Q: What does r²SCAN give for F trapped at a vacancy of N in Nb4N3 in I4/mmm (the lowest of the inequivalent N sites, F next to 6 Nb)?
A: The q_Bader(F) is -0.90 e and the F Bader volume is 9.3 Å³.

Q: What does r²SCAN give for barium incorporated on the hafnium sublattice next to fluorine incorporated on the oxygen sublattice in monoclinic hafnium(IV) oxide in P21/c (charge -3, on the O site with 3 Hf at 2.04 to 2.14 Å, atom: F with 2 Hf at 2.04 to 2.28 Å, 3 O at 2.26 to 2.58 Å and 1 Ba at 2.51 Å, part of the defect)?
A: The ground-state partial charge on fluorine from Bader analysis is -0.81 e.

Q: What does r²SCAN give for a fluorine interstitial defect in zirconium(IV) carbide in Fm-3m (most stable site, F takes a site of C and pushes that atom out, F next to 6 Zr and 1 C, host C displaced off the lattice sites)?
A: The q_Bader(F) is -0.89 e and the F Bader volume is 10.6 Å³.

Task: estimate the r2SCAN on r2SCAN+rVV10 geometries result for an F atom (in F5Mo; bonded to Mo; F-Mo 1.84 Å; one of 3 alike) of reacted MoF6 (split into F5Mo (on O and Y) and F (on Y)) on pristine bixbyite-type Y2O3(111) (coverage 0.52 per nm²) (remark: other products may be lower; less sure, as electrons probably drifted into a level that the hole pulls down).
Answer: final-state Bader charge of F, including the core-hole charge 0.04 e and Bader electron gain ΔN of the adsorbate in response to core ionization (overestimates the transferred charge) 0.45

Q: What does r2SCAN on r2SCAN+rVV10 geometries give for an F atom (bonded to Mo, and to Mg of the surface; one of 4 alike) of intact adsorbed MoF6 on bare MgO(100) surface (coverage 0.71 per nm²) (remark: a bond of the surface opens; less sure, as electrons probably drifted into a level that the hole pulls down)?
A: The final-state Bader charge of F, including the core-hole charge is 0.00 e and the Bader electron gain ΔN of the adsorbate in response to core ionization (overestimates the transferred charge) is 0.34.

Task: estimate the r2SCAN on r2SCAN+rVV10 geometries result for an F atom (bonded to Si of the surface) of reacted SiF4 (split into F3Si (on Ge) and F (on Si)) on bare Si0.5Ge0.5(100), with buckled dimers (p(2×2)) (coverage 0.82 per nm²) (remark: one random arrangement of the alloy; other products may be lower).
Answer: Bader effective charge of fluorine in the ground state -0.86 e, final-state Bader charge of F, including the core-hole charge -0.06 e and Bader electron gain ΔN of the adsorbate in response to core ionization (overestimates the transferred charge) 0.12

Q: What does r2SCAN on r2SCAN+rVV10 geometries give for an F atom (bonded to W, and to Ta of the surface; F-W 2.10 Å, F-surface Ta 2.13 Å; one of 4 alike) of intact adsorbed WF6 on clean cubic TaN(100) in a distorted geometry (coverage 0.65 per nm²) (remark: the thin slab distorts; the surface is metastable, as it has a lower form; a lower magnetic state wasn't used; a bond of the surface opens)?
A: The Bader effective charge of fluorine in the ground state is -0.71 e, the final-state Bader charge of F, including the core-hole charge is -0.03 e, the Bader electron gain ΔN of the adsorbate in response to core ionization (overestimates the transferred charge) is 0.53 and the range of initial-state F 1s core-level shifts among like atoms (max − min) is 0.68 eV.

Task: estimate the r2SCAN on r2SCAN+rVV10 geometries result for a surface F atom (bonded to Al, and to W of the adsorbate; level with the adsorbate-free surface's top heavy atom) beside intact adsorbed WF6 on AlN(0001) with 75% F coverage relative to the top-layer Al sites (coverage 1.00 per nm²) (remark: the slab has an unscreened polarization field; a bond of the surface opens).
Answer: Bader effective charge of fluorine in the ground state -0.78 e and final-state Bader charge of F, including the core-hole charge -0.04 e